Calculated properties

TaHfSe2Te2 [No. 8] by r²SCAN+rVV10 → density of states within about 0.4 eV of the Fermi level 0.433 states/eV per atom
AuPd2RhBa6 [No. 146], substitutional manganese on the rhodium site (Mn_Rh), 1 out of 4 by PBEsol → density of states within about 0.4 eV of the Fermi level 0.694 states/eV per atom, spin polarisation near the Fermi level -9.10 %, net spin moment of the cell 3.268 μB, largest spin moment on one atom 3.719 μB
Zn3AgBa2 [No. 69], substitutional cadmium on the silver site (Cd_Ag), 1 out of 4 by r²SCAN+SOC → density of states within about 0.4 eV of the Fermi level 0.708 states/eV per atom
Cu2SeS [No. 4] by SOGGA → density of states within about 0.4 eV of the Fermi level 0.209 states/eV per atom
tetragonal Pt2Si, substitutional antimony on the platinum site (Sb_Pt), 6.25% Sb doping by PBEsol → density of states within about 0.4 eV of the Fermi level 0.373 states/eV per atom
Ir3Ge [No. 140], neutral iridium vacancy (V_Ir) (13-fold site), 32-atom supercell by rMS-RPBEl → density of states within about 0.4 eV of the Fermi level 0.702 states/eV per atom
NbZr5C5 [No. 12], substitutional molybdenum on the zirconium site (Mo_Zr) (site 1 of 3), 1 out of 15 by r²SCAN+D3(BJ)-ATM → density of states within about 0.4 eV of the Fermi level 0.338 states/eV per atom
Nb2GaC MAX phase [P63/mmc], As substituting for Ga, 1 in 8 by r²SCAN+SOC → density of states within about 0.4 eV of the Fermi level 0.417 states/eV per atom
Cu3AgCo3 [No. 186], substitutional manganese on the copper site (Mn_Cu) (site 1 of 3), 16.7% Mn doping by PBEsol → density of states within about 0.4 eV of the Fermi level 0.807 states/eV per atom, spin polarisation near the Fermi level -30.84 %, net spin moment of the cell 9.185 μB, largest spin moment on one atom 1.638 μB
Sn3Si11C2 [No. 156], substitutional magnesium on the tin site (Mg_Sn) (site 1 of 3), 1 out of 9 by PBEsol → density of states within about 0.4 eV of the Fermi level 0.143 states/eV per atom
CuAu6 [No. 123], neutral carbon interstitial (C_i), 28-atom supercell by PBEsol → density of states within about 0.4 eV of the Fermi level 0.291 states/eV per atom
Co10V3Ta3 [No. 44] by HSE06 → density of states within about 0.4 eV of the Fermi level 0.436 states/eV per atom
SnGe [No. 115], substitutional arsenic on the germanium site (As_Ge) (next to 2 Ge and 2 Sn), 1 out of 16 by LDA → density of states within about 0.4 eV of the Fermi level 0.135 states/eV per atom
ZnNi2RhSc4 [No. 166], substitutional silver on the rhodium site (Ag_Rh), 1 out of 4 by HSE06 → density of states within about 0.4 eV of the Fermi level 0.493 states/eV per atom
TaS2 [No. 166], substitutional aluminum on the tantalum site (Al_Ta), 1 out of 8 by r²SCAN+D3(BJ) → density of states within about 0.4 eV of the Fermi level 0.369 states/eV per atom
Al7Cu5Zr [No. 5], neutral zirconium-on-aluminum antisite (Zr_Al) (next to 9 Al, 4 Cu and 1 Zr), 26-atom supercell by vdW-DF-cx → density of states within about 0.4 eV of the Fermi level 0.337 states/eV per atom
B11 TiAu [P4/nmm], In substituting for Ti, 1 in 16 by PBEsol → density of states within about 0.4 eV of the Fermi level 0.647 states/eV per atom
SnAg7 [No. 225] by r²SCAN+rVV10+SOC (remark: doubtful) → density of states within about 0.4 eV of the Fermi level 0.269 states/eV per atom
Ru2Ti5C3 [No. 166] by PBEsol → density of states within about 0.4 eV of the Fermi level 0.546 states/eV per atom
NaCl-type HfC, substitutional chromium on the hafnium site (Cr_Hf), 1 out of 16 by r2SCAN → density of states within about 0.4 eV of the Fermi level 0.191 states/eV per atom, spin polarisation near the Fermi level 34.67 %, largest spin moment on one atom 2.420 μB
Zn3Pd2PtMg3 [No. 189], neutral oxygen interstitial (O_i), 27-atom supercell by r2SCAN → density of states within about 0.4 eV of the Fermi level 0.289 states/eV per atom
Ga2V2Nb [No. 127], neutral gallium vacancy (Vac_Ga), 30-atom supercell by r2SCAN → density of states within about 0.4 eV of the Fermi level 0.715 states/eV per atom
Sn2AuPd3Sb6 [No. 148], substitutional copper on the palladium site (Cu_Pd), 1 out of 6 by r2SCAN → density of states within about 0.4 eV of the Fermi level 0.429 states/eV per atom
Bi3Sn3Cu5Au [No. 156], neutral gold self-interstitial (Au_i), 36-atom supercell by HSE06 → density of states within about 0.4 eV of the Fermi level 0.328 states/eV per atom
PdIr2Y3 [No. 65] by LDA → density of states within about 0.4 eV of the Fermi level 0.449 states/eV per atom
Heusler SnPd2Ti by PBEsol → density of states within about 0.4 eV of the Fermi level 0.682 states/eV per atom
CoScP [No. 157], neutral cobalt vacancy (V_Co), 27-atom supercell by WC → density of states within about 0.4 eV of the Fermi level 0.577 states/eV per atom, spin polarisation near the Fermi level -3.46 %
Y5La3S8 [No. 166], substitutional selenium on the sulfur site (Se_S) (next to 2 La and 4 Y), 1 out of 16 by r2SCAN → density of states within about 0.4 eV of the Fermi level 0.478 states/eV per atom
Al3CuPt4Sr2 [No. 115], substitutional lithium on the copper site (Li_Cu), 1 out of 4 by HSEsol → density of states within about 0.4 eV of the Fermi level 0.372 states/eV per atom
Y2PdGa [P4/mmm], Si substituting for Ga, 1 in 8 by r2SCAN → density of states within about 0.4 eV of the Fermi level 0.528 states/eV per atom
Pb2ZnCdAs4 [No. 82] by LDA → density of states within about 0.4 eV of the Fermi level 0.139 states/eV per atom
Ga3InBa2 [No. 69], neutral gallium vacancy (V_Ga) (site 2 of 2), 24-atom supercell by HSE06 → density of states within about 0.4 eV of the Fermi level 0.470 states/eV per atom